First-principles data

| Formula | Symmetry | Case | measured | Method | Remark | Result |
|---|---|---|---|---|---|---|
| VCoAs | - | (110) film, about 8 Å thick (on the ordered crystal's own axes), with Ir for the outermost Co | - | HSE06 | - | calculated E_g^dir 0.655 eV |
| (100)-oriented layered perovskite Sr2RuO4 surface | I4/mmm | 7.7 Å thick film | - | HISS+SOC | doubtful | calculated E_g^dir 1.980 eV |
| (111)-oriented cubic Cl6 Pd1 Tl2 surface | Fm-3m | 11.2 Å thick film | - | optB88-vdW | - | calculated E_g^dir 1.037 eV |
| (10-10)-oriented 4H-SiC surface | P63mc | H-terminated 8.0 Å slab | bulk SiC (3C, F-43m): smallest direct gap = 6.0 eV (298 K) | LDA | - | calculated E_g^dir 2.793 eV |
| orthorhombic Bi1 Li9 Sb2 | Immm | - | - | HSE06 | - | calculated E_g^dir 1.148 eV |
| orthorhombic K2 Pd3 Te4 | Fmmm | - | - | HISS | - | calculated E_g^dir 1.241 eV |
| MgZn3S3Se | P3m1 | - | - | HSE06 | - | calculated E_g^dir 2.792 eV |
| In3AlO6 | P-6m2 | (11-20) surface, 6.8 Å film | - | HSE06 | - | calculated E_g^dir 2.656 eV |
| orthorhombic As1 S6 Sb3 | Pmc21 | - | - | HISS | - | calculated E_g^dir 1.767 eV |
| Cu2ZrS3 | C2/m | (100) surface, 9.1 Å film | - | HSE06 | - | calculated E_g^dir 2.054 eV |
| (001)-oriented orthorhombic Ba2 F6 Pb1 surface | Immm | 19.2 Å thick film | - | r2SCAN | doubtful | calculated E_g^dir 5.595 eV |
| SnGe2 | Imma | (100) surface, 8.4 Å film, hydrogen-capped | - | HSE06 | - | calculated E_g^dir 1.529 eV |
| tetragonal ordered Cd0.5Zn0.5S | I-42d | - | - | r2SCAN | - | calculated E_g^dir 1.982 eV |
| tetragonal Fr1 Li1 Mg1 Te2 | I-4m2 | - | - | HSE06 | - | calculated E_g^dir 3.081 eV; harmonic average of the effective mass of holes over crystal directions 0.643 mₑ |
| orthorhombic Au1 Rb3 Sn4 | Pmmn | - | - | LDA | - | calculated E_g^dir 0.844 eV |
| orthorhombic Ba1 Pb4 Se5 | Immm | - | - | r2SCAN | - | calculated E_g^dir 1.357 eV |
| monoclinic ordered Mg0.5Hg0.5Se | Cm | - | - | HSE06 | - | calculated E_g^dir 1.485 eV |
| trigonal Al2 Mg2 S2 Se3 | P-3m1 | nanosheet, thickness of 2 layers | - | HSE06+D3 | - | calculated E_g^dir 2.498 eV |
| monoclinic Ba1 Cu1 Sb1 Se3 | P21/m | - | - | HISS | - | calculated E_g^dir 1.625 eV |
| (100)-oriented tetragonal N2 O1 Zr2 surface | I4/mmm | 10.0 Å thick film | - | HISS | - | calculated E_g^dir 4.189 eV |
| (11-20)-oriented rhombohedral ordered In0.2Al0.8As0.2Sb0.8 surface | R3m | 8.7 Å thick film | - | HISS | - | calculated E_g^dir 1.992 eV |
| (010)-oriented monoclinic Fe1 S1 Se1 surface | P21/c | 11.0 Å thick film | - | HSE06 | - | calculated E_g^dir 2.067 eV |
| (11-20)-oriented trigonal Pb2 Se1 Sn1 Te2 surface | P3m1 | 11.1 Å thick film | - | HISS+SOC | - | calculated E_g^dir 1.050 eV |
| monoclinic Ba2 Bi2 S5 | C2/m | - | - | HSE06 | - | calculated E_g^dir 2.107 eV |